First-principles data

crystal & space group & theory & C33 [GPa] & C44 [GPa] & maximum local spin moment [Bohr magnetons] & Poisson's ratio (Hill) & polycrystalline P-wave velocity [km/s] & isotropic aggregate VS [km/s] \\
\hline
potassium lanthanum iron oxide KLa2FeO6 & #148 & PBEsol & 124.7 & 20.18 & 2.276 & 0.338 & 4.181 & 2.068 \\